## asymmetric Σ27 35.4° (1 -4 1)/(-11 -4 5) GB in CsCl-type NiAl with Al on Ni sites, most stable configuration found, antisite areal density 1.92 nm⁻²
DFT-r2SCAN results
remark: not checked against measurements
segregation energy from a substitutional site in bulk NiAl (negative if bound) (mean per antisite atom): -1.64 eV